Calculated properties

formula & symmetry & case & functional & remark & result \\
\hline
Co2WGe3 & P-4m2 & on the lattice of Co2WSi3 & r2SCAN meta-GGA & - & elastic constant C$_{33}$ 424.5 GPa; elastic constant C$_{44}$ 58.52 GPa; ν (Hill average) 0.354; polycrystalline longitudinal sound velocity 5.983 km/s; aggregate shear-wave velocity V$_S$ 2.843 km/s; elastic-constant Debye temperature T$_D$ 400.9 K \\
Ni$_2$GeSi & #26 & - & DFT-LDA & doubtful & DOS near E$_F$ (about ±0.2 eV) 0.267 states/eV per atom \\
Lu$_3$CoO & #167 & - & DFT (PBEsol) & - & formation energy per atom -1.3 eV atom⁻¹ \\
LaSbS & #129 & - & r2SCAN meta-GGA & doubtful: it includes the strain energy of another functional's geometry & formation energy per atom -1.8 eV atom⁻¹ \\
Ba$_2$GaAl & #160 & - & DFT (PBEsol) & doubtful & DOS near E$_F$ (about ±0.2 eV) 0.702 states/eV per atom; average band velocity magnitude at E$_F$ 2.382 10⁵ m/s \\
GaAl$_3$P$_2$Sb$_2$ & #38 & - & HSE06 hybrid DFT & - & electron effective mass m* 0.19 mₑ \\
K$_2$O (potassium oxide) & - & isolated sheet & DFT (PBEsol) & - & lowest Γ-point phonon frequency excluding acoustic modes (imaginary reported as negative) 130.1 1/cm \\
Al$_2$In$_2$PAsSb$_2$ & #38 & - & HSE06 hybrid DFT & - & calculated lowest direct band-gap energy E$_{dir}$ 0.799 eV \\